DFT results

| formula | system | functional | remark | result |
|---|---|---|---|---|
| amorphous multicomponent oxide with In, Ga and Zn cations in a mole ratio of 3:1:2 | In atom (bonded to 5 O; 2.69 Å from the defect) at interstitial H (charge +1; as a hydroxyl; nearest metals In at 2.6 Å, In at 2.7 Å, In at 2.7 Å, Zn at 2.9 Å and Ga at 3.0 Å) | LAK on r2SCAN geometries | such values missed their lab check, which had only other elements; a learned potential made the glass; the structure isn't a minimum in HSE06 | indium-115 quadrupolar coupling C_Q 201 MHz |
| amorphous oxide of In and Ga in the atomic ratio 1:1 | In atom (bonded to 6 O at 2.03 to 2.31 Å), defect-free, quenched sample 3 | LAK on r2SCAN geometries | such values missed their lab check, which had only other elements; a learned potential made the glass | indium-115 quadrupolar coupling C_Q -234 MHz |
| amorphous multicomponent oxide with In, Ga and Zn cations in a mole ratio of 5:1:3 | In atom (bonded to 5 O and 1 H; to 5 O without the defect; 2.31 Å from the defect) at an O vacancy holding one H (charge +1; as H on metal; the missing O was bonded to 3 In and 1 Zn; nearest metals Zn at 1.6 Å, In at 2.1 Å, In at 2.6 Å, Zn at 3.0 Å and In at 3.0 Å) | HSE06 on r2SCAN geometries | such values missed their lab check, which had only other elements; a learned potential made the glass | indium-115 quadrupolar coupling C_Q 322 MHz |
| amorphous oxide of In and Zn in the atomic ratio 5:1 | In atom (bonded to 4 O; 3.71 Å from the defect) at an O vacancy holding one H (charge +1; as H on metal; the missing O was bonded to 3 In; nearest metals In at 2.1 Å, In at 2.3 Å, In at 2.5 Å, In at 3.1 Å and In at 3.2 Å) | LAK on r2SCAN geometries | such values missed their lab check, which had only other elements; a learned potential made the glass | indium-115 quadrupolar coupling C_Q -142 MHz |
| amorphous InGaZnO$_{4}$ | In atom (bonded to 6 O at 2.10 to 2.35 Å), defect-free, quenched sample 3 | r2SCAN with semicore states | such values missed their lab check, which had only other elements; a learned potential made the glass | indium-115 quadrupolar coupling C_Q 141 MHz |
| amorphous multicomponent oxide with In, Ga and Zn cations in a mole ratio of 3:1:1 | In atom (with a share of the trapped electrons; neighbours O at 2.08, 2.11 and 2.14 Å; nearest metal In at 2.76 Å; 1.56 Å from the defect) at an O vacancy holding one H (charge -1; as H on metal; the missing O was bonded to 2 In and 1 Zn; nearest metals In at 1.6 Å, In at 2.1 Å, In at 2.2 Å, Zn at 2.6 Å and Zn at 3.1 Å) | DFT-r2SCAN | such values missed their lab check, which had only other elements; a learned potential made the glass; it may ionize in a larger cell; metals trap two of the electrons, and in HSE06 such forms are almost never as stable as charge +1 | indium-115 quadrupolar coupling C_Q 284 MHz; electric field gradient asymmetry parameter 0.70 |
| amorphous In$_{2}$O$_{3}$ | In atom (bonded to 6 O; 3.62 Å from the defect) at interstitial H (charge +1; as a hydroxyl; nearest metals In at 2.6 Å, In at 2.6 Å, In at 2.6 Å, In at 3.1 Å and In at 3.5 Å) | HSE06 on r2SCAN geometries | such values missed their lab check, which had only other elements; a learned potential made the glass | indium-115 quadrupolar coupling C_Q -137 MHz |
| amorphous In-Ga-Zn oxide (In:Ga:Zn = 1:1:2) | In atom (bonded to 6 O at 2.10 to 2.31 Å), defect-free, quenched sample 6 | DFT-r2SCAN | such values missed their lab check, which had only other elements; a learned potential made the glass | indium-115 quadrupolar coupling C_Q 317 MHz; electric field gradient asymmetry parameter 0.10 |
| amorphous oxide of In and Zn in the atomic ratio 1:1 | In atom (bonded to 5 O; 2.51 Å from the defect) at interstitial H (charge -1; as H on metal; nearest metals In at 1.8 Å, Zn at 1.9 Å, In at 2.5 Å, In at 2.8 Å and Zn at 2.8 Å) | LAK on r2SCAN geometries | such values missed their lab check, which had only other elements; a learned potential made the glass; usually not the lowest form at this charge | indium-115 quadrupolar coupling C_Q 117 MHz |
| amorphous In-Ga-Zn oxide (In:Ga:Zn = 10:1:1) | In atom (bonded to 6 O at 2.17 to 2.25 Å), defect-free, quenched sample 4 | HSE06 on r2SCAN geometries | such values missed their lab check, which had only other elements; a learned potential made the glass | indium-115 quadrupolar coupling C_Q 162 MHz |
| amorphous multicomponent oxide with In, Ga and Zn cations in a mole ratio of 4:1:1 | In atom (bonded to 5 O; 2.72 Å from the defect) at interstitial H (charge -1; as a hydroxyl; nearest metals In at 2.5 Å, Zn at 2.6 Å, In at 2.7 Å, In at 2.7 Å and In at 3.0 Å) | DFT-r2SCAN | such values missed their lab check, which had only other elements; a learned potential made the glass; it may ionize in a larger cell; metals trap two of the electrons, and in HSE06 such forms are almost never as stable as charge +1 | indium-115 quadrupolar coupling C_Q -336 MHz; electric field gradient asymmetry parameter 0.54 |
| amorphous In-Ga-Zn oxide (In:Ga:Zn = 5:1:6) | In atom (bonded to 5 O; 2.93 Å from the defect) at interstitial H (charge +1; as a hydroxyl; nearest metals Zn at 2.4 Å, Zn at 2.4 Å, In at 2.5 Å, Zn at 2.8 Å and In at 2.9 Å) | HSE06 on r2SCAN geometries | such values missed their lab check, which had only other elements; a learned potential made the glass | indium-115 quadrupolar coupling C_Q 250 MHz |
| amorphous In-Ga-Zn oxide (In:Ga:Zn = 2:2:1) | In atom (bonded to 5 O at 2.04 to 2.19 Å), defect-free, quenched sample 7 | HSE06 on r2SCAN geometries | such values missed their lab check, which had only other elements; a learned potential made the glass; the sign means little, as η is near 1 | indium-115 quadrupolar coupling C_Q -312 MHz |
| amorphous multicomponent oxide with In, Ga and Zn cations in a mole ratio of 2:1:2 | In atom (bonded to 6 O; 3.92 Å from the defect) at interstitial H (charge -1; as H on metal; nearest metals In at 1.9 Å, In at 2.0 Å, Zn at 3.1 Å, Zn at 3.2 Å and In at 3.3 Å) | LAK on r2SCAN geometries | such values missed their lab check, which had only other elements; a learned potential made the glass; the structure isn't a minimum in HSE06; usually not the lowest form at this charge; the sign means little, as η is near 1 | indium-115 quadrupolar coupling C_Q -150 MHz |
| amorphous oxide of In and Zn in the atomic ratio 1:2 | In atom (bonded to 5 O; 3.98 Å from the defect) at an O vacancy holding one H (charge +1; as H on metal; the missing O was bonded to 1 In and 3 Zn; nearest metals Zn at 1.6 Å, Zn at 2.3 Å, In at 2.3 Å, Zn at 2.9 Å and Zn at 3.6 Å) | HSE06 on r2SCAN geometries | such values missed their lab check, which had only other elements; a learned potential made the glass; includes a lasting rearrangement of the glass | indium-115 quadrupolar coupling C_Q 213 MHz |
| amorphous In-Ga-Zn oxide (In:Ga:Zn = 4:2:3) | In atom (bonded to 4 O; to 5 O without the defect; 2.70 Å from the defect) at an O vacancy (charge 0; the missing O was bonded to 3 In and 1 Zn; nearest metals In at 1.7 Å, In at 2.1 Å, Zn at 2.4 Å, In at 2.7 Å and Zn at 3.1 Å) | DFT-r2SCAN | such values missed their lab check, which had only other elements; a learned potential made the glass; it may ionize in a larger cell; the sign means little, as η is near 1 | indium-115 quadrupolar coupling C_Q -80 MHz; electric field gradient asymmetry parameter 0.91 |
| amorphous In-Ga-Zn oxide (In:Ga:Zn = 2:1:1) | In atom (bonded to 6 O at 2.15 to 2.27 Å), defect-free, quenched sample 1 | r2SCAN with semicore states | such values missed their lab check, which had only other elements; a learned potential made the glass | indium-115 quadrupolar coupling C_Q -169 MHz |
| amorphous oxide of In and Ga in the atomic ratio 2:1 | In atom (bonded to 5 O at 2.05 to 2.60 Å), defect-free, quenched sample 2 | DFT-r2SCAN | such values missed their lab check, which had only other elements; a learned potential made the glass | indium-115 quadrupolar coupling C_Q 185 MHz; electric field gradient asymmetry parameter 0.48 |
| amorphous In-Ga-Zn oxide (In:Ga:Zn = 2:1:3) | In atom (bonded to 5 O and 1 H; to 6 O without the defect; 2.04 Å from the defect) at an O vacancy holding two H (charge 0; as two H on metals; the missing O was bonded to 1 In, 1 Ga and 2 Zn; nearest metals Ga at 1.9 Å, Zn at 2.1 Å, Zn at 2.1 Å, In at 2.4 Å and Zn at 3.3 Å) | LAK on r2SCAN geometries | such values missed their lab check, which had only other elements; a learned potential made the glass | indium-115 quadrupolar coupling C_Q 193 MHz |
| amorphous multicomponent oxide with In, Ga and Zn cations in a mole ratio of 3:2:1 | In atom (bonded to 4 O; to 5 O without the defect; 3.11 Å from the defect) at an O vacancy holding one H (charge +1; as H on metal; the missing O was bonded to 2 In, 1 Ga and 1 Zn; nearest metals Ga at 1.9 Å, Zn at 2.5 Å, In at 2.7 Å, In at 3.1 Å and In at 3.6 Å) | DFT-r2SCAN | such values missed their lab check, which had only other elements; a learned potential made the glass; the sign means little, as η is near 1 | indium-115 quadrupolar coupling C_Q 200 MHz; electric field gradient asymmetry parameter 0.93 |
| amorphous multicomponent oxide with In, Ga and Zn cations in a mole ratio of 1:3:6 | In atom (bonded to 5 O; 2.68 Å from the defect) at interstitial H (charge +1; as a hydroxyl; nearest metals Zn at 2.5 Å, Zn at 2.5 Å, In at 2.7 Å, Ga at 2.9 Å and Zn at 3.0 Å) | DFT-r2SCAN | such values missed their lab check, which had only other elements; a learned potential made the glass; the structure isn't a minimum in HSE06 | indium-115 quadrupolar coupling C_Q 165 MHz; electric field gradient asymmetry parameter 0.03 |
| amorphous oxide of In and Zn in the atomic ratio 1:3 | In atom (bonded to 5 O at 2.12 to 2.29 Å), defect-free, quenched sample 2 | DFT-r2SCAN | such values missed their lab check, which had only other elements; a learned potential made the glass | indium-115 quadrupolar coupling C_Q 271 MHz; electric field gradient asymmetry parameter 0.53 |